First-principles data

With LAK, we obtain for LuSiO [R-3m, rhombohedral] a hole mass (harmonic mean over directions) of 0.661 m_e.

With r2SCAN, we obtain for AlNa₂H₅ [P4/mmm, tetragonal] (+3.6% biaxial strain in the (110) plane, other dimensions held) a hole mass (harmonic mean over directions) of 1.007 m_e, a median energy of the optical transitions of 7.424 eV, an energy relative to the unstrained cell of 5.856 meV/atom and a mean in-plane stress, positive in tension of 2.171 GPa.

Calculations on BaSi7P10 [P1] (-0.8% biaxial strain in the (001) plane) with r2SCAN yield a hole mass (harmonic mean over directions) of 1.170 m_e, an energy relative to the unstrained cell of 1.297 meV/atom and a mean in-plane stress, positive in tension of -1.213 GPa.

With PBEsol+U, we obtain for NiPb₂F₆ [P-3m1, trigonal] (on the lattice of Ba2NiF6) (remark: doubtful) a hole mass (harmonic mean over directions) of 5.234 m_e.

With PBEsol, we obtain for SnHfO₄ [P-4m2, tetragonal] (at 6 GPa) a hole mass (harmonic mean over directions) of 1.513 m_e.

With LDA, we obtain for fcc Ar [Fm-3m, cubic] (at 4 GPa) (remark: doubtful) a hole mass (harmonic mean over directions) of 1.308 m_e.

With PBEsol, we obtain for AlInCaSe₄ [I-4, tetragonal] (+2% biaxial strain in the (100) plane, other dimensions held) (remark: doubtful) a hole mass (harmonic mean over directions) of 1.189 m_e.

Calculations on GaInS₃ [P6₁, hexagonal] (-1.5% uniaxial strain along [0001]) with WC yield a hole mass (harmonic mean over directions) of 1.775 m_e.

With r2SCAN, we obtain for BiCs₃O₄ [Imm2, orthorhombic] (remark: doubtful) a hole mass (harmonic mean over directions) of 6.115 m_e.

With mBEEF, we obtain for TaYN₂O [Fmmm, orthorhombic] (on the lattice of LaTaN2O) a hole mass (harmonic mean over directions) of 0.404 m_e.

Calculations on La2SSe2 [C2/m] with PBEsol (remark: doubtful) yield a hole mass (harmonic mean over directions) of 1.410 m_e.

Calculations on InCsS₂ [R-3m, rhombohedral] (on the lattice of CsScS2) with PBEsol yield a hole mass (harmonic mean over directions) of 0.631 m_e.

Calculations on HfSn₃O₈ [C222, orthorhombic] (on the lattice of Sn3GeO8) with mBJ yield a hole mass (harmonic mean over directions) of 2.646 m_e.

With PBEsol, we obtain for PbLa₂SrO₆ [R-3, rhombohedral] (on the lattice of CaLa2PbO6) a hole mass (harmonic mean over directions) of 1.005 m_e and a median energy of the optical transitions of 7.523 eV.

With PBEsol, we obtain for V₂Sr₃O₈ [R-3m, rhombohedral] (+1.5% uniaxial strain along [1-100]) (remark: doubtful) a hole mass (harmonic mean over directions) of 2.046 m_e.

Calculations on Ir₂NbYSb₂ [Pmn2₁, orthorhombic] with PBEsol yield a hole mass (harmonic mean over directions) of 0.793 m_e.

Calculations on Mg₂SiO₄ [P-3m1, trigonal] (-0.8% biaxial strain in the (0001) plane) with PBEsol+D3(BJ) yield a hole mass (harmonic mean over directions) of 3.572 m_e.

With r2SCAN, we obtain for Ca₃BaO₄ [Cmmm, orthorhombic] (remark: doubtful) a hole mass (harmonic mean over directions) of 1.038 m_e.

With SCAN+rVV10, we obtain for TaSrNO₂ [Ima2, orthorhombic] a hole mass (harmonic mean over directions) of 0.497 m_e.

With OFR2, we obtain for C₅H₆N₂O₅ [P-1, triclinic] a hole mass (harmonic mean over directions) of 2.353 m_e.

With PBEsol, we obtain for Ti₂BaO₅ [C2/m, monoclinic] (at 8 GPa) a hole mass (harmonic mean over directions) of 2.504 m_e.

With r2SCAN+rVV10, we obtain for As4Se2S3 [C2/c] (remark: doubtful) a hole mass (harmonic mean over directions) of 0.646 m_e.

Calculations on C₅H₅BO₄ [P2₁/c, monoclinic] (+2.4% biaxial strain in the (001) plane, other dimensions held) with r2SCAN+D3(BJ)-ATM yield a hole mass (harmonic mean over directions) of 2.678 m_e, an energy relative to the unstrained cell of 1.003 meV/atom and a mean in-plane stress, positive in tension of 0.650 GPa.

With r2SCAN, we obtain for La₂Si₂O₇ [C2/m, monoclinic] (remark: doubtful) a hole mass (harmonic mean over directions) of 1.226 m_e.

With PBEsol, we obtain for AuKCl₄ [P2₁/c, monoclinic] (+0.8% uniaxial strain along [010]) (remark: doubtful) a hole mass (harmonic mean over directions) of 2.614 m_e.

Calculations on SnSeO₅ [C2/c, monoclinic] (at 6 GPa) with LAK yield a hole mass (harmonic mean over directions) of 2.854 m_e and a median energy of the optical transitions of 10.06 eV.

With r2SCAN+D3(BJ), we obtain for GeI₃ [R-3, rhombohedral] a hole mass (harmonic mean over directions) of 1.250 m_e.

With optB88-vdW, we obtain for GeFBr [C2/m, monoclinic] a hole mass (harmonic mean over directions) of 0.939 m_e.

With TASK, we obtain for Zn₂In₂O₅ [P-3m1, trigonal] (on the lattice of Sc2Zn2O5) (remark: doubtful) a hole mass (harmonic mean over directions) of 1.733 m_e.

With r2SCAN, we obtain for SnV₂O₆ [C2/c, monoclinic] a hole mass (harmonic mean over directions) of 0.368 m_e.

Experiment gives unstrained NiO (rocksalt, Fm-3m) a hole mass of 6 m_e. Calculations on NiO [R-3m] (+1.5% uniaxial strain along [1-100], other dimensions held) with TM (remark: doubtful) yield a hole mass (harmonic mean over directions) of 0.915 m_e.

Calculations on ZnAs₂Te [R3m, rhombohedral] (+0.5% biaxial strain in the (0001) plane) with r2SCAN+D4 yield a hole mass (harmonic mean over directions) of 0.270 m_e, an energy relative to the unstrained cell of 0.405 meV/atom and a mean in-plane stress, positive in tension of 0.564 GPa.